DFT results

compound; symmetry; case; method; remark; result
α-cristobalite SiO2(101) with trimethylsiloxy and OH coverages of 2.4 and 2.4 nm⁻²; -; one impact of a neutral 25 eV Ar atom, incident along the normal, on a line that passes 1.79 Å from H 0.4 Å above the top and 1.19 Å from H 0.1 Å below the top, slab at 0 K, at the moment of the greatest force on the projectile; PBEsol on r2SCAN geometries; "not checked against measurements; one trajectory, not a mean"; potential energy relative to the slab at rest and the projectile at infinity 13.03 eV
hydroxylated α-Al2O3(0001) substrate with 5.1 × 10¹⁴ terminal and 5.1 × 10¹⁴ bridging OH groups per cm²; -; "C atom (in C3H9Si; bonded to 3 H and Si; one of 3 alike) of reacted SiMe3Cl (split into C3H9Si (on O) and Cl (on Al)), at a coverage of 0.73/nm²"; r2SCAN ΔSCF on r2SCAN+rVV10 geometries; "its lab check passed, but had no case like this; other products may be lower"; C 1s binding energy (referenced to the vacuum level of the adsorbate-free surface, calibrated to one measured line) 290.45 eV
sulfur on Si sites in the tetragonal WSi2(110) / Ta-terminated WC-type TaN(0001) coincidence interface; -; areal solute density 1/0.71 nm⁻², commensurate 4:9 surface cells, θ = 0.2°, ε(TaN) = 3.1%, 2.3%; r²SCAN; "not checked against measurements; an idealized interface, with no sites tried inside the TaN; the host has moments that may be an artifact; the conductor would break within itself first"; surface segregation energy from a substitutional site in bulk WSi2 to the TaN fracture surface (negative if favorable) -5.05 eV
hydrogen interstitial in melt-quenched amorphous InGaZnO4 (270 K/ps); -; S8 (168-atom structural model); HSE06 + transition-state theory with r2SCAN prefactors; "a learned potential made the glass; the activation energy is too high, to judge by measurements"; "log D (base 10, D in cm²/s) at 100 °C with EF pinned at the CBM and trapping in the -1 charge state -15.8; log D (base 10, D in cm²/s) at 200 °C with EF pinned at the CBM and trapping in the -1 charge state -12.8"
bare (100) face of Si with tilted dimers in p(2×2) periodicity; -; one impact of a neutral 50 eV Kr atom, launched straight down at a 0 K slab, toward a spot 0.1 Å from the highest Si atom, on a line 0.10 Å from a top Si and 1.82 Å from another Si 1.4 Å below the top; r²SCAN; "not checked against measurements; the slab is thin for this impact; not converged with the k-mesh; one trajectory, not a mean"; residual energy change of the relaxed slab with the Kr and everything it emitted, at rest, versus the pristine slab and the isolated projectile 12.81 eV
zircon-type hafnium orthosilicate; -; Al on the Si site adjacent to La on the Hf site, charge -1, spin 1/2, about C1 symmetry, nucleus: O with 1 Si at 1.64 Å and 2 Hf at 2.13 to 2.27 Å, 2.59 Å from the atom with the most spin; HSE; -; "isotropic hyperfine interaction with the oxygen-17 nucleus -12.6 MHz; anisotropic ¹⁷O hyperfine coupling constant b (A∥ = a + 2b) -3.90 MHz; ¹⁷O quadrupole coupling constant 3.30 MHz; electric field gradient asymmetry parameter 0.84; spin-up minus spin-down electron count in the atom's Voronoi cell 0.021 electrons; s-projected spin magnetization within the atom's PAW sphere 0.002 electrons"
Cu at the Σ9 (114)[1-10] symmetric tilt grain boundary in fcc Rh; -; 0.82 solute atoms per nm²; RPBE; the same calculation in r2SCAN missed its lab check; most negative segregation energy among the sites, from the most stable site in bulk Rh (negative = attractive) -0.22 eV
bare GaN (10-10) substrate; -; "C atom (bonded to H and 2 C; C-C 1.38 to 1.41 Å) of intact adsorbed Pt(MeCp)Me3, at a coverage of 1.01/nm²"; PBEsol ΔSCF on r2SCAN+rVV10 geometries; "not checked against measurements; partly dissociated, with a bond stretched by over 18%; at best metastable, as a reacted form is lower"; core-level C 1s binding-energy shift (relative to C bonded to H, 2 C and Pt in gaseous Pt(MeCp)Me3, 1.42, 1.43 and 2.33 Å from its heavy neighbours) -1.04 eV
AlN(0001) with OH on three in four of the top Al atoms and H2O on the rest; -; recoil ejection of Al(OH) from the surface, whole Al(OH) group kicked along the outward surface normal, 3 Al–N bonds to the surface, group's Al atom 2.28 Å below the topmost atom, 1.00 nm² cell, 0 K; r2SCAN molecular dynamics; not checked against measurements; "est. post-escape outward K.E. of Al(OH) (recoil energy 13.31 eV) 0.85 eV; est. post-escape outward K.E. of Al(OH) (recoil energy 14.04 eV) 1.41 eV"
RuAl (CsCl-type) Σ7(321)[-111] STGB with Mn substituted for Ru; -; segregant areal density 3.0 nm^-2; LDA; -; magnetic moment of the Mn solute 2.67 Bohr magnetons
amorphous GaZnO_x (Ga/Zn = 2/1); -; "O atom (bonded to 2 Ga and 1 Zn; 3.17 Å from the defect) at an O vacancy (charge +2; the missing O was bonded to 3 Ga; nearest metals Ga at 1.7 Å, Ga at 1.9 Å, Ga at 2.5 Å, Ga at 3.3 Å and Zn at 3.3 Å)"; HSE06 on r2SCAN geometries; "such values missed their lab check; a learned potential made the glass; includes a lasting rearrangement of the glass"; ¹⁷O quadrupole coupling constant (C_Q) 6.13 MHz
beta-trisilicon tetranitride; P63/m; Hf on the Si site adjacent to P on the Si site, charge state -1; r²SCAN; -; "average partial charge from Bader analysis of 2 nitrogen atoms 3.3 Å away from the defect center -2.12 e; Bader partial charge q on one nitrogen atom lying 3.4 Å from the defect center -2.31 e; average partial charge from Bader analysis of 2 silicon atoms 3.6 Å away from the defect center 3.07 e; Bader partial charge q on one nitrogen atom lying 3.7 Å from the defect center -2.17 e; Bader partial charge q on one nitrogen atom lying 4.0 Å from the defect center -2.32 e; average partial charge from Bader analysis of 2 nitrogen atoms 4.3 Å away from the defect center -2.32 e"
the product complex of the gas-phase protolysis TaH3(CH3O)2 + H2 → TaH4(CH3O) + CH3OH; -; singlet; PW6B95-D3(BJ)//ωB97X-D3(BJ); not checked against measurements; ΔH(298 K) relative to separated reactants 119.4 kJ mol⁻¹
baddeleyite-type hafnium dioxide; -; C on the O site adjacent to La on the Hf site, charge -2, spin 1/2, on the O site with 4 Hf at a mean 2.20 Å, about C1 symmetry, nucleus: Hf with 6 O at 2.09 to 2.26 Å and 1 C at 2.20 Å, 2.2 Å from the atom with the most spin; PBEsol on HSE06 geometries; the isotropic part lacks core polarization; "¹⁷⁷Hf isotropic hyperfine parameter a_iso -17.2 MHz; ¹⁷⁷Hf anisotropic hyperfine parameter b (A∥ = a + 2b) 0.73 MHz"
O vacancy with added N near the interface of amorphous SiO2 on monolayer MoS2; -; d_int = 1.8 Å (in a-SiO2, from interface #1); HISS; "one site in one model; shallow levels aren't counted"; "thermodynamically stable charge state for a Fermi energy at the VBM of single-layer MoS2 0.00 e; energetically favored charge state for a Fermi energy at the bottom of the conduction band of single-layer MoS2 -1 e"
amorphous InGaO_x (In/Ga = 2/1); -; "O atom (bonded to 1 In and 2 Ga; 3.67 Å from the defect) at interstitial H (charge +1; as a hydroxyl; nearest metals Ga at 2.5 Å, In at 2.7 Å, In at 2.8 Å, Ga at 3.1 Å and In at 3.1 Å)"; r²SCAN; "such values missed their lab check; a learned potential made the glass; includes a lasting rearrangement of the glass"; "¹⁷O quadrupole coupling constant (C_Q) -4.65 MHz; quadrupolar asymmetry parameter ηQ 0.63"
dimerized Ge(100)-(2×1) with one terminal Ge-H bond per dimer atom; -; etch step (*Ge)2(*GeH)GeBr + HBr(g) → (*Ge)2GeBr2 + *GeH2 (HBr breaking the Ge-Ge dimer bond), 1.28 nm² slab model; rev-vdW-DF2//r2SCAN+rVV10; r2SCAN+rVV10 missed its lab check on barriers; "Ea (from the adsorbed state) 1.16 eV; relative TS energy (separated reactants = 0) 0.89 eV; energy barrier for the reverse reaction 0.95 eV; overall activation energy (maximum energy increase from any state to any subsequent state) 1.16 eV"
tetragonal zirconium orthosilicate; I41/amd; vacancy on the O sublattice adjacent to a vacancy on the O sublattice, charge +1, spin 1/2, about C2v symmetry, nucleus: Zr with 7 O at 2.05 to 2.25 Å, 3.7 Å from the atom with the most spin, mean of 2 alike; HSE; "hardly checked against measurements for such a metal; much of the isotropic part may be the PAW potential's error; the isotropic part is numerically unsure by about 3 MHz; the orbital term is left out, and may be large; the isotropic part lacks core polarization"; ⁹¹Zr isotropic hyperfine coupling constant -14.6 MHz
wurtzite zinc(II) oxide; P63mc; Na on the Zn site adjacent to S on the O site, charge +3, C1 but nearly Cs symmetry, local vibrational mode: the 3rd highest of 6 found about its light atoms, mostly of atoms other than the defect's S, in a phonon gap; r²SCAN; "its lab check passed, but had no case like this; further local modes may be missing"; "harmonic frequency ω 350 cm-1; harmonic vibrational wavenumber after ³²S → ³⁴S isotopic substitution at the S atom of the defect 350 cm-1"
initially bare 4H-SiC(11-20) after adsorption of 3.7 HF per nm²; -; reaction HF(g) → HF(surface, split or whole), A = 1.07 nm² per surface cell; rev-vdW-DF2//r2SCAN+rVV10; r2SCAN+rVV10 missed its lab check on metals; "ΔEr averaged over coverage from 0 to this value -3.83 eV; mean reaction energy between 0.9 nm⁻² and this coverage -3.88 eV"
clean (110) surface of tungsten; -; "C atom (bonded to 3 H and C; one of 4 alike) of intact adsorbed Si(OEt)4, at a coverage of 0.88/nm²"; r2SCAN+rVV10; "partly dissociated, with a bond stretched by over 18%; at best metastable, as a reacted form is lower"; "length of the C–H bond 1.09 Å; interatomic distance between bonded C atoms 1.51 Å; Δz above the uppermost heavy atom of the adsorbate-free surface 3.6 Å"
HF2⁻-induced Si–O bond scission in Si(CH3)(OH)2–OSi(OH)3 (low-k OSG cluster model) in aqueous solution; -; 3 added explicit waters, c(etchant) = 1 mol/L, along the associative path; PBE0-D3(BJ)/SMD//B3LYP-D4; this method missed its lab check; Gibbs energy change ΔG for forming the prereaction complex from the separated reactants at 25 °C -8.3 kJ mol⁻¹
WC; P-6m2; N migration by the interstitial mechanism, at rest N takes a site of C and pushes that atom out, at the highest saddle for diffusion in three dimensions, N next to 1 C and 1 W; r²SCAN; -; "q_Bader(N) -1.29 e; volume of the N atom's Bader basin 7.4 Å^3"
cubic aluminium antimonide; F-43m; Al recoil, [-1 -0.72 0.65] recoil in a 144-atom cell at 0 K, 4-fold Sb coordination, launched 11° from the vector to a bonded neighbour, initial line of flight passing 0.5 Å from the Sb atom 2.6 Å ahead; r2SCAN molecular dynamics; not checked against measurements; stored energy of the relaxed damage for a recoil energy of 20.6 eV 3.84 eV
HNMe2 adsorbed on fluorinated rutile GeO2(110), with 5.6 terminal F and 5.6 bridging F per nm²; -; undissociated, 0.93 molecules/nm²; r2SCAN+rVV10; the gap nearly closes, so it's sensitive to the cell and method; "net Bader charge of the adsorbate 0.43 e; shift in the local vacuum level above the surface upon adsorption -1.70 eV; adsorbate spin magnetic moment from Hirshfeld partitioning (absolute value) 0.40 Bohr magnetons"
reaction Ru(cymene)(tmm)* → Ru(cyclo[C(CH(CH3)2)CHCHC(CH2)CHCH])(tmm)* + H* on Ru(0001) precovered with 7.5 O per nm²; -; 1.59 nm² cell, cymene: p-cymene, tmm: trimethylenemethane; harmonic transition-state theory on rev-vdW-DF2; "this method missed its lab check on clean surfaces' barriers; the barrier may be too high, as the path starts above the reactants' lowest state; may be too fast, as any rise to the separated fragments isn't counted"; "log10(k1/s⁻¹), forward step, T = 200 °C 5.6; log10(k1/s⁻¹), forward step, T = 300 °C 6.7; log10(k1/s⁻¹), forward step, T = 400 °C 7.5"
amorphous InZnO_x (In/Zn = 2/1); -; "H atom (neighbours In at 1.83 Å (which has 5 O), In at 2.08 Å (5 O), In at 2.37 Å (6 O); nearest O at 2.42 and 2.46 Å) at interstitial H (charge -1; as H on metal; nearest metals In at 1.8 Å, In at 2.1 Å, In at 2.4 Å, Zn at 3.0 Å and Zn at 3.1 Å)"; r²SCAN; "such values missed their lab check, which had only other elements; a learned potential made the glass; usually not the lowest form at this charge"; "²H quadrupolar coupling constant (C_Q) 0.039 MHz; quadrupolar asymmetry parameter ηQ 0.46"
SiH2(NHtBu)2 adsorbed on bare Pt(111); -; coverage 0.60 per nm², intact; r2SCAN+rVV10; at best metastable, as a reacted form is lower in r2SCAN+rVV10; "surface deformation energy 0.01 eV; ΔE_def of the adsorbate 0.10 eV; interaction energy between the distorted adsorbate and distorted surface -1.17 eV; nonlocal dispersion contribution to the adsorption energy -0.76 eV"
baddeleyite (zirconium oxide); -; Nb on the Zr site adjacent to Sc on the Zr site, charge +1, spin 1/2, about C1 symmetry, nucleus: Zr with 7 O at 2.04 to 2.27 Å, 2.18 Å from the atom with the most spin; PBEsol on HSE06 geometries; "a lower, rearranged state exists; the isotropic part lacks core polarization"; axial hyperfine parameter b of ⁹¹Zr (defined by A∥ = a + 2b) 0.22 MHz
outward F diffusion at Mo(111); -; 5.8 fluorine adatoms per square nanometer (3 per cell), all left on the surface but the most weakly bound, which reaches its best buried site no deeper than 2.15 Å from its best site 2.15 to 4.3 Å down; RPBE on rescaled rev-vdW-DF2 geometries; not checked against measurements; overall energy barrier without zero-point correction 0.30 eV
C-doped GaSb (F-43m, 6.25% of Sb sites substituted, 1.1×10²¹ cm⁻³); -; periodically arranged neutral impurities, cell dimensions from r2SCAN+rVV10 for the undoped crystal, no spin-orbit interaction; LAK on r2SCAN geometries; not checked against measurements; "ΔE_VBM (doped minus undoped, host cores aligned) 0.022 eV; valence-band-edge spectral weight after doping 91 %; fraction of the valence band edge state on carbon 2.3 %; ΔEC on doping (host-core aligned) -0.465 eV; CBM spectral weight 80 %; C-projected weight of the conduction-band edge 4.9 %"
β-gallia; -; C on the O site adjacent to a vacancy on the O sublattice, 4-fold Ga-coordinated O site (mean distance 2.01 Å) and 3-fold Ga-coordinated O site (mean distance 1.87 Å), total magnetic moment 1 μB for q = +3 and 0 μB for q = +2; HISS; "one charge is never the lowest (negative U); the pair isn't bound at some charges; such values missed their lab check"; emission bandwidth at 0 K for electron capture by a center of charge +3 0.59 eV